* Ca2Pt2Ga3Sn [Cm]: r2SCAN elastic tensor component C44 69.6 GPa, elastic tensor component C55 41.9 GPa, elastic tensor component C66 34.2 GPa, elastic tensor component C15 -2.2 GPa, elastic tensor component C25 1.2 GPa, elastic tensor component C35 -1.6 GPa
* MgCoTeO6 [P-31c]: r2SCAN+U shifted to the HSE06 gap RI at 589 nm (polarization ⊥ c) 2.51, index of refraction along c at a wavelength of 589 nm 2.20
* AgScTe2 [P-4m2]: r2SCAN+rVV10 mean net atomic charge of Ag from Bader analysis -0.09 e, mean net atomic charge of Sc from Bader analysis 1.66 e, mean net atomic charge of Te from Bader analysis -0.78 e
* Cs3ReF8 [P6_3mc]: r2SCAN minimum Re–F interatomic distance 1.94 Å, minimum Cs–F interatomic distance 2.99 Å
* Fe3SnGe2 [P6/mmm]: r2SCAN ρλ product along the least favorable axis 42.6 ×10⁻¹⁶ Ω m²
* K2MgSnTe4 [I-42m]: r2SCAN+rVV10 splitting of the top two valence bands 0.05 eV
* CuTe2I [P2_1/c]: r2SCAN+rVV10 computed Eg (direct) 0.97 eV, computed band gap with SOC 0.83 eV [experiment: optical gap = 1.2 eV (single crystal, 298 K, spectral reflectance)]
* Y2InSbO7 [Imma]: r2SCAN elastic tensor component C44 97.9 GPa, elastic tensor component C55 80.8 GPa, elastic tensor component C66 105 GPa
* Sc3Au3Sb4 [I-43d]: r2SCAN computed band-gap energy 0.63 eV
* ordered BaSe0.5S0.5 [R3m]: r2SCAN+rVV10 shifted to the HSE06 gap photon energy at which the direct absorption coefficient reaches 1 μm⁻¹ 3.24 eV, computed onset energy in excess of the band gap Eg 0.25 eV, photon energy at which the direct absorption coefficient reaches 10 μm⁻¹ 3.61 eV, α_dir(589 nm) 0.00 per μm, photovoltaic efficiency limit of a 0.5 μm film from direct optical transitions 2.3 %
* Ca3CuGa3Ge2 [P-62m]: r2SCAN plasma frequency ωp 3.40 eV, rms band velocity at the Fermi level 6.83 ×10⁵ m/s, product of resistivity and mean free path 30.4 ×10⁻¹⁶ Ω m², ħω_p,min 3.19 eV, maximum plasma frequency 3.78 eV, ρ × λ (best axis) 22.8 ×10⁻¹⁶ Ω m²
* YZrIr2Ga4 [Amm2]: r2SCAN formation energy per atom -0.79 eV/atom
* SrRhCu [Imma]: r2SCAN imaginary part of the dielectric constant due to interband transitions at 3 eV 9.6, imaginary part of the dielectric constant due to interband transitions at 5 eV 5.8
* Ag4Au4Sb [I4/mmm]: r2SCAN reflectivity for light of wavelength 450 nm 64 %, reflectivity for light of wavelength 550 nm 68 %, reflectivity for light of wavelength 633 nm 73 %, reflectivity for light of wavelength 650 nm 72 %
* CsNaNpTe3 [P2_1/m]: r2SCAN+rVV10 electron effective mass along a direction 21° from [101] 30 m₀
* Ba3Ge6O12N2 [P-3]: HSE06 computed Eg (direct) 5.26 eV, computed band gap with SOC 4.97 eV
* Mn2Ni9Sb [P4/mmm]: r2SCAN elastic tensor component C11 267 GPa, elastic tensor component C12 145 GPa, elastic tensor component C13 145 GPa, elastic tensor component C33 255 GPa, elastic tensor component C44 120 GPa, elastic tensor component C66 124 GPa
* YNiGe2 [Cmcm]: r2SCAN (remark: metallic, and in good metals electrons carry most of the heat) electronic thermal conductivity from the Wiedemann–Franz law at 300 K 28 W m⁻¹ K⁻¹, Pugh's ratio B/G 2.46, P-wave velocity VP 4.95 km/s, transverse elastic wave velocity vt 2.54 km/s, vm 2.85 km/s, Debye characteristic temperature 326 K, κL,min 0.83 W m⁻¹ K⁻¹
* CaCu5-type ThCo5: r2SCAN hyperbolic window width 0.00 eV, average imaginary part of the interband relative permittivity (800–2500 nm) 54
* NiPt [Pmmm]: r2SCAN per-atom electron population of the occupied Ni(3d) states 8.7, occupied Ni 3d band centre relative to EF -2.14 eV, per-atom electron population of the occupied Pt(5d) states 9.0, occupied Pt 5d band centre relative to EF -3.74 eV
* CaLaY2Fe [P4/mmm]: r2SCAN minimum La–Fe interatomic distance 2.72 Å, minimum Y–Fe interatomic distance 2.74 Å, minimum Ca–Y interatomic distance 3.86 Å
* MgTi3V5O16 [P1]: r2SCAN+U elastic tensor component C45 -0.8 GPa, elastic tensor component C46 1.7 GPa, elastic tensor component C56 -0.9 GPa
* La2CrNi3As4 [P-4m2]: r2SCAN mean Bader atomic volume of lanthanum 20.8 Å^3, mean Bader atomic volume of chromium 13.1 Å^3, mean Bader atomic volume of nickel 13.6 Å^3, mean Bader atomic volume of arsenic 20.5 Å^3
* Rb2PuCl5 [Pnma]: r2SCAN+rVV10 shifted to the HSE06 gap static refractive index n(0) 1.68, high-frequency dielectric constant 2.81, refractive index at 589 nm 1.70, long-wavelength birefringence 0.012, optical anisotropy Δn (589 nm) 0.017, V-number 48
* KTl2PO4 [Pmn2_1]: r2SCAN+rVV10 volume 18.8 Å3/atom
* Mn2HfTaO8 [Cmmm]: r2SCAN+U per-atom electron population of the occupied Mn(3d) states 4.8, occupied Mn 3d band centre relative to EF -4.72 eV, per-atom electron population of the occupied Hf(5d) states 1.7, occupied Hf 5d band centre relative to EF -4.86 eV, per-atom electron population of the occupied Ta(5d) states 2.3, occupied Ta 5d band centre relative to EF -5.26 eV
* Mg6Ga5Sn [Cmmm]: r2SCAN bulk modulus 53 GPa
* CuAu5 [C2/m]: r2SCAN ρλ product along the least favorable axis 10.1 ×10⁻¹⁶ Ω m²
* BaLa2Ni9 [R-3m]: r2SCAN + SOC orbital magnetic moment of lanthanum with spins along c -0.003 Bohr magnetons, lanthanum orbital moment m_orb for S ∥ a -0.003 Bohr magnetons
* CH3NdO7S [P43]: r2SCAN+rVV10 splitting of the top two valence bands 0.06 eV
* BaAuIn4 [Cmcm]: r2SCAN imaginary part of the dielectric constant due to interband transitions at 3 eV 11, imaginary part of the dielectric constant due to interband transitions at 5 eV 3.6
* Cs3AgMg2Cl8 [P-3m1]: r2SCAN+rVV10 mean net atomic charge of Cs from Bader analysis 0.88 e, mean net atomic charge of Ag from Bader analysis 0.65 e, mean net atomic charge of Mg from Bader analysis 1.71 e, mean net atomic charge of Cl from Bader analysis -0.84 e